Computed values

Task: estimate the r2SCAN result for BaY (Pmmn).
Answer: formation energy per atom 0.26 eV/atom

Q: What does PBEsol on HSE06 bands + SOC give for Mg$_2$ZnO$_3$ (I4/mmm, No. 139) (under uniaxial strain of -1.6% in the [001] direction)?
A: The μ$_n$ (directional avg., T = 300 K) is 261.1 cm²/Vs, the electron mobility parallel to the applied stress at 300 K is 254.8 cm²/Vs and the electron mobility μ$_e$ at 300 K averaged over directions normal to the stress axis is 264.2 cm²/Vs.

Task: estimate the PBEsol result for WPd$_3$ (I4/mmm, No. 139) (pressure: 5 GPa).
Answer: volume per atom 14.3 Å³ per atom

Task: estimate the DD-r2SCANH result for CsKBrI (R3m, No. 160) (+2% strain along the [0001] axis, no transverse cell relaxation).
Answer: theoretical band gap 6.49 eV

Q: What does PBEsol give for NaZr$_2$BiTe$_2$ (R$\bar{3}$m, No. 166) (remark: without LO-TO splitting)?
A: The highest Γ-point phonon frequency is 196 cm^-1.

Q: What does r2SCAN give for SrCuGa (P6$_3$/mmc, No. 194)?
A: The density ρ is 5.147 g/cm^3, the mean distance to the closest neighbouring atom is 2.778 Å, the lattice parameter along the a axis is 4.338 Å, the cell length c is 8.745 Å and the avg. NN distance at the Ga site (3 neighbors) is 2.505 Å.

Q: What does r2SCAN give for Fr$_2$KYI$_6$ (Fm$\bar{3}$m, No. 225)?
A: The volume per atom is 51.2 Å³ per atom.

Task: estimate the PBEsol result for NaLiIn$_2$Te$_4$ (I$\bar{4}$, No. 82).
Answer: hole effective mass (harmonic mean over directions) 0.401 m₀, G$_{VRH}$ 6.86 GPa, Young's modulus (Voigt–Reuss–Hill average) 18.79 GPa, elastic tensor component C$_{11}$ 31.67 GPa and elastic tensor component C$_{12}$ 19.11 GPa

Q: What does PBEsol give for L12 PtNi$_3$ (Pm$\bar{3}$m, No. 221) ((001) biaxial strain, ε = +1%)?
A: The volume per atom is 11.8 Å³ per atom.

Q: What does PET-OMAD-S (machine-learned potential) give for Sn$_3$Se$_2$I$_2$ (C2/m, No. 12) (remark: doubtful: it relaxed to a cell whose proportions differ from the given one's by over 8%)?
A: The formation energy per atom is -0.52 eV/atom.

Q: What does SevenNet-l3i5 (machine-learned potential) give for TiCo$_2$Pt (P4/mmm, No. 123)?
A: The G$_{VRH}$ is 71.49 GPa, the Young's modulus (Voigt–Reuss–Hill average) is 192.0 GPa, the elastic tensor component C$_{11}$ is 296.8 GPa, the elastic tensor component C$_{12}$ is 165.7 GPa, the elastic tensor component C$_{13}$ is 166.2 GPa and the elastic tensor component C$_{33}$ is 249.5 GPa.

Task: estimate the LDA result for Ti$_2$NiAu (P4mm, No. 99).
Answer: formation energy per atom -0.41 eV/atom

Q: What does r2SCAN give for CsCl-type FeSi?
A: The N(E) within ~0.4 eV of E$_F$ is 0.471 states/eV per atom.

Task: estimate the r2SCAN result for ScSbSe$_3$ (P2$_1$/m, No. 11).
Answer: hole effective mass (harmonic mean over directions) 0.413 m₀, G$_{VRH}$ 14.26 GPa, Young's modulus (Voigt–Reuss–Hill average) 35.61 GPa, VRH Poisson's ratio 0.249 and longitudinal sound velocity v$_l$ (polycrystalline) 3.004 km/s

Q: What does r2SCAN give for NbOsAs (F$\bar{4}$3m, No. 216)?
A: The theoretical band gap is 0.49 eV.

Q: What does HSEsol give for hexagonal FeGe (under uniaxial strain of -3.6% in the [1$\bar{1}$00] direction)?
A: The lowest optical-branch frequency at the BZ center (negative for an imaginary mode) is 101.9 cm^-1.